Calculated properties

Crystal  Space group  System  Method  Remark  Result  experiment
YRhPt2  P4/mmm  neutral Y self-interstitial, 32-atom host supercell  DFT (r2SCAN)  doubtful: the cell, or its vacuum, may be too small for this result  near-Fermi-level density of states (DOS, window half-width ≈ 0.4 eV) 0.703 states/eV per atom  -
Mg6Sn5Bi  C2/m  Ge substituting for Sn (site 3 of 3), 1 in 10  hybrid DFT (HSE06)  -  substitutional energy 0.24 eV  -
fluorite-type CoSi2  Fm-3m  Cr substituting for Si, 1 in 16  hybrid DFT (HSE06)  -  near-Fermi-level density of states (DOS, window half-width ≈ 0.4 eV) 0.277 states/eV per atom  -
iridium (Ir)  P6_3/mmc  (0001)-oriented surface, slab thickness = 6.6 Å  DFT (r2SCAN)  -  nearest-neighbor distance averaged over all atoms 2.687 Å; slab thickness d between the centres of the outermost atoms 4.359 Å; shortest interatomic distance 2.687 Å  -
Zr2S  Cmcm  -  OFR2  doubtful: the average over energy may be far from the value at the Fermi level itself, and can even change the other way  near-Fermi-level density of states (DOS, window half-width ≈ 0.4 eV) 0.532 states/eV per atom  -
Cd2ZnSSe2  P3m1  neutral Cd-on-Zn antisite (next to 1 S and 3 Se), 36-atom cell, from the pure elements  PET-OMat-S (machine-learned potential)  -  formation energy E_f 0.13 eV  -
ordered Ga0.8Al0.2N  Imm2  As-for-N substitution (next to 4 Ga), 1 out of 25  TM  doubtful: it includes the strain energy of another functional's geometry  substitutional energy 2.90 eV  -
YNi2Cu (11-20) surface  R-3m  slab thickness = 8.1 Å  DFT-PBEsol  -  work function Φ 4.17 eV  -
SnGe3Si12  P1  neutral Ge vacancy (site 1 of 3), 48-atom cell  hybrid DFT (HSE06)  doubtful: the moment doesn't fit the electron count, so bands are partly filled on this k-mesh  calculated energy separation between the highest filled and lowest empty states 0.000 eV; total spin moment ms of the cell 0.500 μ_B; largest atomic spin magnetic moment 0.057 μ_B  -
Pt5Ge (110) surface  C2/m  slab thickness = 13.4 Å  HSEsol  -  work function Φ 5.55 eV  -
SrRh2O6  P-31m  -  DFT (LDA)  -  near-Fermi-level density of states (DOS, window half-width ≈ 0.4 eV) 0.893 states/eV per atom; largest atomic spin magnetic moment 0.023 μ_B  -
Zr3Ge2SiN8  Imm2  neutral Si self-interstitial, 28-atom supercell, elemental reference states  hybrid DFT (HSE06)  doubtful: it includes the strain energy of another functional's geometry  formation energy E_f -1.08 eV  -
CsTlCu2Cl4 (010) surface  I222  slab thickness = 11.9 Å  hybrid DFT (HSE06)  -  ionization potential 6.79 eV  -
TaW  P-1  neutral W vacancy (site 4 of 4), 32-atom cell, W-rich  vdW-DF  doubtful: it includes the strain energy of another functional's geometry  formation energy E_f 3.87 eV  -
V2W5  C2/m  -  DFT-PBEsol  -  Debye temperature ΘD from the average sound velocity 374.9 K  -
Ta3Nb3W4Mo2  I4/mmm  -  MACE-MPA-0 (machine-learned potential)  -  B0 277 GPa  -
MoCoGa  F-43m  Ir substituting for Co, 1 in 8  TM  -  calculated energy separation between the highest filled and lowest empty states 0.000 eV  -
Pb6S5Te  P-3m1  Sb-for-S substitution (site 2 of 3), 1 out of 15  DFT (r2SCAN)  -  length of lattice vector a 4.304 Å; unit cell dimension c 21.09 Å; mean distance between the dopant and its 6 nearest neighbours 3.101 Å; per-atom volume change ΔV/V0 0.984 %  -
Mo3ReSe8  Imm2  -  r2SCAN+D3(BJ)  -  near-Fermi-level density of states (DOS, window half-width ≈ 0.4 eV) 0.229 states/eV per atom  -
ordered Mg0.25Zn0.75O  P2_1/m  -  hybrid DFT (HSE06)  doubtful: it includes the strain energy of another functional's geometry  E_form -1.78 eV atom⁻¹  -
MnReFe4Al6  C2/m  -  PET-OMat-S (machine-learned potential)  -  Debye temperature ΘD from the average sound velocity 409.4 K  -
BaNiGa2 (001) surface  Cmcm  slab thickness = 3.5 Å  r2SCAN+rVV10  doubtful: it includes the strain energy of another functional's geometry  specific surface energy 1.15 J m⁻²  -
CaLa2ThN4  I4/mmm  Lu-for-Th substitution, 1 out of 4  MS1  doubtful: it includes the strain energy of another functional's geometry  substitutional energy 1.39 eV  -
hexagonal tungsten disilicide  -  -  r2SCANh  -  calculated largest energy gap near the Fermi level 0.543 eV; calculated energy separation between the highest filled and lowest empty states 0.543 eV  WSi2 (hexagonal, P6222): band gap 0.4 eV (film, resistivity vs temperature)